Simulation summary

[r2SCAN] Hf4ON [#14]: nearest neighbours (Hf–N) = 2.21 Å, nearest neighbours (Hf–O) = 2.25 Å
[HSE06] Sr2AlZrS5 [#36]: theoretical band gap = 0.0 eV
[r2SCAN] Hf2FePtBi2 [#122]: mean electron effective mass = 0.14 m_e
[r2SCAN] GaSn2Ge [#122]: reflectance (450 nm) = 37 %, reflectance (550 nm) = 31 %, reflectance (633 nm) = 34 %, reflectance (650 nm) = 35 %
[r²SCAN+rVV10] K2PdP2 [#63]: mean Bader charge (K) = 0.78 e, mean Bader charge (Pd) = -0.23 e, mean Bader charge (P) = -0.66 e
[r²SCAN+rVV10] Rb2KUSe4 [#10]: mean Bader charge (Rb) = 0.79 e, mean Bader charge (K) = 0.78 e, mean Bader charge (U) = 2.02 e, mean Bader charge (Se) = -1.10 e
[r²SCAN+U+rVV10] Mn5SnCl12 [#12]: hole mass (at 3° from a) = 5.6 m_e, hole mass (along b) = 5.7 m_e, hole mass (at 3° from the normal to the ab plane) = 31 m_e
[r²SCAN+rVV10] Na4UPu3Se8 [R-3m]: energy above hull = 0.0 meV/atom, cohesive energy = 4.43 eV/atom, density = 6.65 g/cm³, formation energy with spin-orbit coupling = -1.700 eV/atom